First-principles data

r²SCAN+rVV10 predicts that the reaction SiH2(g) + H* → SiH3* (insertion in a surface bond) at a surface Si atom on H-covered Si(001)-2×1, strained by +1.5% in its plane (2.44 nm² cell) (remark: not checked against measurements; a structure isn't fully relaxed) has an energy of reaction, from isolated reactants to product of -2.98 eV. optB88-vdW//r²SCAN+rVV10 predicts that the reaction Hf(NMe2)4 → C8H23HfN4* + H* (by C-H scission; Hf(NMe2)4 = tetrakis(dimethylamido)hafnium) at a full inhibitor layer of methanesulfonic acid (bound by MeSO3H → CH3SO3* + ½ H2; 6.1 per nm²) on bare W(110) (1.48 nm² cell) (remark: not checked against measurements; a product has no bond to the surface, and might desorb; includes a rearrangement of the surface; the inhibitors move aside, over an unknown barrier) has an E(adsorbed products) − E(separated reactants) of -0.70 eV. RPBE//rev-vdW-DF2 gives MoOF2(ads) → MoOF(ads) + F(ads) on the Mo(321) surface (remark: this method puts whole depositions too far uphill) a reaction energy relative to isolated adsorbed species, without coadsorbate interactions of -0.86 eV. RPBE//rev-vdW-DF2 predicts that the reaction SiF4* → SiF3* + F* on Si-terminated tetragonal WSi2(112) (remark: not checked against measurements) has a reaction energy relative to isolated adsorbed species, without coadsorbate interactions of -1.00 eV. r²SCAN+rVV10//rev-vdW-DF2 gives the surface reaction Ni(CH3CH(CH3)NCHCHNC(CH3)CH3)(ads) → Ni(ads) + CH3CH(CH3)NCHCHNC(CH3)CH3(ads) on NiAl(110), Al/Ni-terminated (remark: this method puts whole depositions too far uphill) a reaction energy relative to isolated adsorbed species, without coadsorbate interactions of 0.23 eV. r²SCAN+rVV10//rev-vdW-DF2 predicts that SiCl3(ads) → SiCl2(ads) + Cl(ads) on CoSi(100) with mixed Co/Si termination (remark: not checked against measurements; the slab's lower magnetic state isn't used) has a reaction energy relative to isolated adsorbed species, without coadsorbate interactions of -0.08 eV. RPBE//rev-vdW-DF2 gives the reaction SiH2SiH2* → 2 SiH2* on Si-terminated Mo5Si3(110) (remark: not checked against measurements) a reaction energy relative to isolated adsorbed species, without coadsorbate interactions of -0.04 eV. rev-vdW-DF2 gives the reaction HMe-amd* → Me-amd* + H* on Ni(111) (HMe-amd: N,N'-dimethylacetamidine, Me-amd: N,N'-dimethylacetamidinate) (remark: not checked against measurements) a reaction energy relative to isolated adsorbed species, without coadsorbate interactions of -0.28 eV. RPBE//r²SCAN+rVV10 gives the reaction SiMe3(OMe) → SiMe3* + OMe* (SiMe3(OMe) = methoxytrimethylsilane) on bare Ru(0001) (1.01 nm² cell) (remark: not checked against measurements) an energy of the adsorbed products relative to the separated reactants, with surface annealing of 0.77 eV. r²SCAN+rVV10//rev-vdW-DF2 gives *RuCl2(CO)3 → *RuCl(CO)3 + *Cl on RuAl(100) (Al-terminated) (remark: this method puts whole depositions too far uphill) a reaction energy relative to isolated adsorbed species, without coadsorbate interactions of -0.70 eV. rev-vdW-DF2 gives the reaction Mo(N(CH3)2)2(NH)* → Mo(N(CH3)2)(NH)* + N(CH3)2* on Mo/N-terminated β-Mo2N(001) (remark: this method puts whole depositions too far uphill) a reaction energy relative to isolated adsorbed species, without coadsorbate interactions of 0.02 eV. rev-vdW-DF2 gives the reaction Al(C2H5)3* + ScCp2Cl* → Al(C2H5)3Cl* + ScCp2* on Al/Sc-terminated Al3Sc(111) (remark: this method puts whole depositions too far uphill) a reaction energy relative to isolated adsorbed species, without coadsorbate interactions of 0.46 eV. RPBE//rev-vdW-DF2 gives cyclo[C(CHC)CHCHCHCH]* + * → cyclo[C(CHC)CCHCHCH]* + H* over Ir(111) (remark: not checked against measurements) a reaction energy relative to isolated adsorbed species, without coadsorbate interactions of 0.58 eV. rev-vdW-DF2 predicts that the TiSi2(131) surface step SiClF2(ad) → SiF2(ad) + Cl(ad) (Strukturbericht C54, Si/Ti-terminated, cell edges a < b < c) (remark: not checked against measurements) has a reaction energy relative to isolated adsorbed species, without coadsorbate interactions of -0.53 eV. r²SCAN+rVV10//rev-vdW-DF2 predicts that the reaction Si2H6* → SiH3SiH2* + H* on Si-terminated CoSi2(111) precovered with 6.3 CH2CHCH2 per nm² (simulation cell of 1.12 nm² in the surface plane) (remark: not checked against measurements; the surface itself rearranges; the layer rearranges into a higher form than its reference, and a lower one may exist; the search may have missed a lower arrangement of the layer) has a reaction energy relative to isolated adsorbed species, without coadsorbate interactions of 0.70 eV. optB88-vdW//rev-vdW-DF2 gives adsorbed Si3H8 + adsorbed I → adsorbed SiH3SiH2SiH2 + adsorbed HI on Si-terminated tetragonal MoSi2(112) (remark: not checked against measurements) a reaction energy relative to isolated adsorbed species, without coadsorbate interactions of 0.67 eV.